Hf2MoPd (space group Fm-3m), neutral Pd vacancy defect (Vac(Pd)), supercell size: 32 atoms | vdW-DF2 | density of states N(E) averaged over approximately E_F ± 0.4 eV: 0.621 states/eV per atom
D022 NbPd3 (space group I4/mmm), Li substituting for Pd (site 1 of 2), 6.67% Li | GGA-PBEsol | density of states N(E) averaged over approximately E_F ± 0.4 eV: 0.523 states/eV per atom
NiAu3 (space group P4/mmm) | GGA-PBEsol (remark: doubtful: the average over energy may be far from the value at the Fermi level itself, and can even change the other way) | density of states N(E) averaged over approximately E_F ± 0.4 eV: 0.921 states/eV per atom
PtPd2Cu9 (space group P4/mmm), neutral Cu vacancy defect (Vac(Cu)) (site 3 of 4), supercell size: 48 atoms | GGA-PBEsol | density of states N(E) averaged over approximately E_F ± 0.4 eV: 0.448 states/eV per atom
Ca2In8Sn (space group Cmmm), Sr substituting for Ca, 1 in 6 | HISS | density of states N(E) averaged over approximately E_F ± 0.4 eV: 0.417 states/eV per atom
Sc6As2Te3Se (space group C2/m), neutral Sc vacancy (next to 1 As, 2 Se and 3 Te), 36-atom cell | DFT-LDA | density of states N(E) averaged over approximately E_F ± 0.4 eV: 0.481 states/eV per atom
La3Y3ScSe8 (space group R-3m), neutral Y vacancy defect (Vac(Y)), supercell size: 30 atoms | r²SCAN | density of states N(E) averaged over approximately E_F ± 0.4 eV: 0.426 states/eV per atom
SrCa3Rh (space group R-3m), Cd substituting for Ca, 1 in 21 | HSE | density of states N(E) averaged over approximately E_F ± 0.4 eV: 0.624 states/eV per atom
Nb3Mo9S6As2Se16 (space group Cm), far pair | GFN1-xTB (tight binding) | density of states N(E) averaged over approximately E_F ± 0.4 eV: 0.670 states/eV per atom
Mg2WRh3 (space group P4/mmm), neutral Mg vacancy defect (Vac(Mg)), supercell size: 24 atoms | optPBE-vdW | density of states N(E) averaged over approximately E_F ± 0.4 eV: 0.715 states/eV per atom
TiVMo2N4 (space group P-6m2) | optB88-vdW | density of states N(E) averaged over approximately E_F ± 0.4 eV: 0.411 states/eV per atom
Ca2AuZn4Si3 (space group P-4m2) | r²SCAN | density of states N(E) averaged over approximately E_F ± 0.4 eV: 0.240 states/eV per atom
Ir5In3 (space group Cmmm), neutral Ir vacancy defect (Vac(Ir)) (site 2 of 3), supercell size: 32 atoms | r²SCAN+SOC | density of states N(E) averaged over approximately E_F ± 0.4 eV: 0.814 states/eV per atom
BaSr2Mg (space group C2/m) | optB88-vdW | density of states N(E) averaged over approximately E_F ± 0.4 eV: 1.054 states/eV per atom
Ag2SbTe2Se (space group Cm) | HSE | density of states N(E) averaged over approximately E_F ± 0.4 eV: 0.530 states/eV per atom
Ti2NbSi2 (space group P4/mbm) | r²SCAN-L | density of states N(E) averaged over approximately E_F ± 0.4 eV: 0.517 states/eV per atom